SrLa2O4 (Cmcm), S substituting for O (next to 2 La and 2 Sr), 1 in 16 by DFT (r2SCAN) => unit-cell parameter a 3.567 angstrom, cell length b 11.99 angstrom, length of lattice vector c 11.88 angstrom, average bond length at the dopant site (4 nearest neighbors) 2.814 angstrom, volume change per atom 4.390 %
SnGe$_{2}$Te$_{3}$ (No. 156) by r2SCAN+rVV10 => unit-cell parameter a 4.257 angstrom, length of lattice vector c 11.07 angstrom, calculated density 6.179 g/cm^3, mean nearest-neighbour distance 2.883 angstrom, average layer spacing d$_{avg}$ 11.07 angstrom
MoFe4Rh (F-43m) by DFT (r2SCAN) (remark: doubtful) => unit-cell parameter a 6.713 angstrom, calculated density 9.271 g/cm^3, mean nearest-neighbour distance 2.505 angstrom, mean interatomic distance between molybdenum and its 16 nearest neighbouring atoms 2.813 angstrom
Ge7S3Se4 (Cm) by DFT (PBEsol) => unit-cell parameter a 6.671 angstrom, cell length b 3.851 angstrom, length of lattice vector c 22.79 angstrom
ScIn4AlN6 (P3m1), Mg substituting for In (site 4 of 4), 1 in 16 by DFT (r2SCAN) => unit-cell parameter a 3.452 angstrom, length of lattice vector c 16.77 angstrom, average bond length at the dopant site (4 nearest neighbors) 2.089 angstrom, volume change per atom -0.649 %
HgSb$_{2}$, (110) thin film, about 10 Å thick by DFT (PBEsol) => unit-cell parameter a 8.200 angstrom, cell length b 9.307 angstrom, mean nearest-neighbour distance 2.901 angstrom, z$_{max}$ − z$_{min}$ of the atomic positions 8.217 angstrom
orthorhombic MgSiN2 (Pna21), Sb substituting for Mg, 6.25% Sb by hybrid DFT (HSE06) => unit-cell parameter a 5.287 angstrom, cell length b 6.498 angstrom, length of lattice vector c 5.016 angstrom, average bond length at the dopant site (4 nearest neighbors) 2.384 angstrom, volume change per atom 1.903 %
YCuSi (No. 129) by DFT (r2SCAN) => unit-cell parameter a 4.086 angstrom, length of lattice vector c 6.588 angstrom
Y2S3 (Pnma), As substituting for S (5-fold site), 8.33% As by DFT (r2SCAN) => unit-cell parameter a 10.67 angstrom, cell length b 3.894 angstrom, length of lattice vector c 10.59 angstrom, average bond length at the dopant site (5 nearest neighbors) 2.919 angstrom, volume change per atom 1.623 %
BaMg$_{2}$Sb$_{2}$ (No. 139), Ca-for-Mg substitution (CaMg), 1 in 18 by DFT (r2SCAN) => unit-cell parameter a 4.599 angstrom, length of lattice vector c 14.83 angstrom, average bond length at the dopant site (8 nearest neighbors) 3.153 angstrom, volume change per atom 1.192 %
tungsten, substitutional Re (ReW), 1 in 32 by DFT (r2SCAN) => unit-cell parameter a 3.168 angstrom, average bond length at the dopant site (8 nearest neighbors) 2.738 angstrom, volume change per atom -0.261 %
Cr (Pm-3n), Sc substituting for Cr (12-fold site), 1 in 32 by DFT (r2SCAN) => unit-cell parameter a 4.543 angstrom, average bond length at the dopant site (12 nearest neighbors) 2.634 angstrom, volume change per atom 2.286 %